DFT results

NaAgO [No. 139] | DFT-LDA | mean electron effective mass: 0.53 electron masses
elpasolite Cs2LiYCl6 [No. 225], uniaxial strain ∥ [110]: +2%, transverse dimensions constant | GLLB-SC | mean electron effective mass: 1.36 electron masses
Ga3B2N5 [No. 119] | DFT (PBEsol) (remark: doubtful) | mean electron effective mass: 0.37 electron masses
NaLiTa2O6 [R3] | DFT (PBE) (remark: doubtful) | mean electron effective mass: 0.85 electron masses
4H-SiC [No. 186], uniaxial strain ∥ [1-100]: +2.4%, transverse dimensions constant | DFT (PBEsol) (remark: doubtful: the result may have an error that comes from the set-up or the analysis) | mean electron effective mass: 0.34 electron masses [measured: unstrained SiC (4H, P63mc): electron mass 0.36 m_e (conductivity)]
ScPb2NbO6 [No. 25], -4.5% (010) biaxial strain | AM05 (remark: doubtful) | mean electron effective mass: 0.89 electron masses
SrPbHf2O6 [No. 38] | PW91 | mean electron effective mass: 0.77 electron masses
CaZn2P2 [No. 164] | SCAN | mean electron effective mass: 0.33 electron masses
rock-salt LiCl [No. 225] | mBJ | mean electron effective mass: 0.53 electron masses
Cu3Sc2AlO6 [No. 12] | DFT-LDA (remark: doubtful) | mean electron effective mass: 1.02 electron masses
BaGeO3 [No. 155] | DFT (PBE) | mean electron effective mass: 0.39 electron masses
ordered K0.5Li0.5NbO3 [No. 160], -0.8% (0001) biaxial strain | DFT (PBE) | mean electron effective mass: 1.80 electron masses
GaB3N2P2 [No. 187] | rev-vdW-DF2 | mean electron effective mass: 0.36 electron masses
PbMg2Se3 [No. 164] | DFT (PBE) | mean electron effective mass: 0.27 electron masses
Hf2TiS6 [No. 164], +1.6% (0001) biaxial strain, out-of-plane dimension fixed | optB88-vdW (remark: doubtful) | mean electron effective mass: 1.04 electron masses
InGa5P3As3 [No. 8], -0.75% (001) biaxial strain | DFT-LDA | mean electron effective mass: 0.08 electron masses